## RhRu4Sc5 in #123
r²SCAN results
nearest-neighbour Sc–Ru distance: 2.74 Å
nearest-neighbour Sc–Rh distance: 2.79 Å